Simulation summary

Compound & System & Functional & Remark & ⁷¹Ga C_Q [MHz] & Quadrupole asymmetry parameter η \\
\hline
amorphous InGaZnO4 of low density (5.53 g/cm³) & Ga atom (bonded to 4 O; to 5 O without the defect; 2.24 Å from the defect) at an O vacancy holding one H (charge -1; as H on metal; the missing O was bonded to 1 Ga and 3 Zn; nearest metals Zn at 2.0 Å, Ga at 2.2 Å, Zn at 2.5 Å, Zn at 2.5 Å and Zn at 2.7 Å) & r2SCAN & such values missed their lab check; a learned potential made the glass; it may ionize in a larger cell; metals trap two of the electrons, and in HSE06 such forms are almost never as stable as charge +1 & 42.7 & 0.51 \\